cubic BN (space group F-43m, #216), Sc incorporated on the B sublattice (ScB), ground-state configuration in each charge state
functional: HSE06 hybrid DFT
remark: not checked against measurements
change in formation energy at a hydrostatic volume change of -1.5% (charge 0): 515 meV
change in formation energy at a hydrostatic volume change of +1.5% (charge 0): -503 meV
change in formation energy at -2% biaxial strain in the (001) plane (charge 0): 1047 meV
change in formation energy at +2% biaxial strain in the (001) plane (charge 0): -1065 meV
change in formation energy at -1% strain under uniaxial stress along [110] (charge 0): 257 meV
change in formation energy at +1% strain under uniaxial stress along [110] (charge 0): -276 meV

OH-terminated amorphous SiO<sub>2</sub> (4.1 OH nm⁻²), reaction Ru(PhEt)(Et-chd) → Ru(PhEt)* + Et-chd (Ru(PhEt)(Et-chd) = (1-ethyl-1,4-cyclohexadiene)(ethylbenzene)ruthenium) at a full inhibitor layer of bis(dimethylamino)dimethylsilane (bound by SiMe2(NMe2)2 + H* → SiC4H12N* + C2H7N; 2.1 per nm²), less one molecule per cell,, 10 Pa gas pressure, 1.45 nm² cell
functional: transition-state theory on rev-vdW-DF2//r²SCAN+rVV10
remark: not checked against measurements; from a constrained structure, not a true saddle; one patch of a glass that a learned potential made; other bonds change too; the constraint may raise the top; the products lie above the transition state; the reference layer relaxed to a lower form; the slab has a lower form; with estimated vibrations
log10 of the net rate per site in s⁻¹, ignoring competing reactions (150 °C): -31.1
log10 of the net rate per site in s⁻¹, ignoring competing reactions (250 °C): -25.6
log10 of the net rate per site in s⁻¹, ignoring competing reactions (350 °C): -21.8

wurtzite-type AlN with calcium substituted on 16.7% and tantalum on 8.33% of the cation sites, zero pressure, one Al<sub>36</sub>Ca<sub>8</sub>Ta<sub>4</sub>N<sub>48</sub> SQS
functional: r²SCAN+rVV10
mean Born effective charge of N (perpendicular to c): -2.64 e
mean Born effective charge of N (along c): -2.76 e

orthorhombic NiSi (101) (space group Pnma, #62), outer planes as cut: Ni/Ni/Ni/Ni at depths of 0.0/0.1/1.4/1.5 Å, axes: 5.2 × 3.4 × 5.6 Å
functional: r²SCAN+rVV10//rev-vdW-DF2
remark: not checked against measurements
surface energy (at mid-range chemical potentials): 3.97 J/m2

AlN(10-10), with one NH2 on each top Al and one H on each top N, after adsorbing 1.1 HCl per nm², cell area 0.93 nm²
functional: r²SCAN+rVV10
mean Bader charge (added Cl held by hydrogen bonds alone): -0.79 e

amorphous In-Ga-Zn oxide (In:Ga:Zn = 4:2:3), O atom (bonded to 1 In, 1 Ga and 2 Zn; 3.18 Å from the defect) at interstitial H (charge +1; as a hydroxyl; nearest metals Zn at 2.4 Å, Zn at 2.5 Å, Ga at 2.6 Å, In at 2.7 Å and In at 2.8 Å)
functional: HSE06 on r²SCAN geometries
remark: such values missed their lab check; a learned potential made the glass
quadrupole coupling C_Q of ¹⁷O: -2.92 MHz

amorphous phase of In-Ga-Zn-O with 3:1:2 cation stoichiometry, O atom (of those within 4 Å) whose 1s level changes most at an O vacancy holding two H (charge 0)
functional: HSE06 ΔSCF on r²SCAN geometries
remark: not checked against measurements; a learned potential made the glass; some sites include a lasting rearrangement of the glass
core-level O 1s binding-energy shift (relative to its element's mean in the defect-free film, mean over 5 sites): -0.33 eV
core-level O 1s binding-energy shift (relative to its element's mean in the defect-free film, lowest of 5 sites): -0.66 eV
core-level O 1s binding-energy shift (relative to its element's mean in the defect-free film, highest of 5 sites): 0.18 eV
scatter (1σ) of the core-level O 1s binding-energy shift (over 5 sites): 0.34 eV

phosphosilicate glass with one P to eight Si (modelled as Si32P4O74), one H2O molecule, at one cell's bottleneck, in a ring of 8 Si, 1 P and 9 O atoms, centred 2.15 Å from the nearest atom of the undisturbed glass, closest contact H to O 1.78 Å, at the transition state
functional: r²SCAN+rVV10
remark: the glass is a bond-switching model
harmonic wavenumber of the guest with the glass held still (7th highest mode): 240 cm-1
harmonic wavenumber of the guest with the glass held still (8th highest mode): 220 cm-1

cell of 16 MgO formula units in the NaCl structure with 2 Be substituting for Mg, one quasi-random arrangement, film strained +2% biaxially in the (001) plane, P1 structure
functional: DFT-LDA
remark: not checked against measurements
strain energy relative to the stress-free cell: 11.7 meV per formula unit
mean in-plane stress (positive if tensile): 5.0 GPa

the gas-phase dissociative electron attachment e⁻ + GaHF → GaH + F⁻
functional: ωB97M-V//ωB97X-D3(BJ)
remark: not checked against measurements
thermochemical threshold energy at 0 K: 0.62 eV

ScAl7N8 (space group Cm), C on N's site, an ordered alloy, on the 4b site with 3 Al + 1 Sc neighbours at a mean 1.91 Å, with the pure elements as reservoirs
functional: rev-vdW-DF2 with HSE06 band edges
remark: not checked against measurements
formation energy with Fermi level in mid gap: 4.30 eV
most stable charge with Fermi level in mid gap: -1 e

polar Pca2₁ phase of ZrO<sub>2</sub> with 3.12 cat.% Zn and compensating vacancies on 1.56% of O sites, (111) film, +2% epitaxial strain, one Zr<sub>31</sub>ZnO<sub>63</sub> SQS supercell
functional: r2SCAN meta-GGA
remark: not checked against measurements
mean static permittivity (at fixed strain): 29.0
static permittivity normal to the film (at fixed strain): 28.0
mean optical permittivity: 4.97
static permittivity along the long axis a (at fixed strain): 22.3
static permittivity along b (at fixed strain): 31.4
static permittivity along the polar axis c (at fixed strain): 33.5

surface reaction Pt(CH<sub>3</sub>)<sub>2</sub>(ads) + H(ads) → Pt(CH<sub>3</sub>)(ads) + CH<sub>4</sub>(ads) on Pt(111)
functional: harmonic transition-state theory on optB88-vdW//rev-vdW-DF2
remark: the same calculation in rev-vdW-DF2 missed its lab check on barriers
log10 of the forward rate constant in s⁻¹ (200 °C, per site at unit coverages): 3.8
log10 of the forward rate constant in s⁻¹ (300 °C, per site at unit coverages): 5.4
log10 of the forward rate constant in s⁻¹ (400 °C, per site at unit coverages): 6.5
log10 of the backward rate constant in s⁻¹ (300 °C, per site at unit coverages): 4.4

gaseous InMe2(NEt2)
functional: PBE0-D3(BJ)
dipole moment: 0.67 D
HOMO energy: -5.63 eV
calculated HOMO-LUMO gap: 5.06 eV
zero-point energy: 548.3 kJ/mol
standard entropy at 298 K: 487 J/(mol K)
harmonic wavenumber of the strongest infrared band: 2985 cm-1

(110) face of silicon in which every outermost atom carries one hydrogen atom, reaction Si-H* + PCl3 → Si-Cl* + PHCl2, 10 Pa gas pressure, 1.25 nm² cell
functional: transition-state theory on ωB97M-V//r²SCAN+rVV10
remark: r2SCAN+rVV10 missed its lab check on sticking probabilities
log10 of the net rate per site in s⁻¹, ignoring competing reactions (150 °C): -22.2
log10 of the net rate per site in s⁻¹, ignoring competing reactions (250 °C): -17.9
log10 of the net rate per site in s⁻¹, ignoring competing reactions (350 °C): -15.0
log10 of the net rate per site in s⁻¹, ignoring competing reactions (450 °C): -12.8

oxygen adatom on CO-precovered molybdenum (110) (12.5 × 10¹⁴ CO per cm²), A = 1.12 nm²
functional: rev-vdW-DF2
shortest bond from adsorbate O to surface Mo: 1.97 Å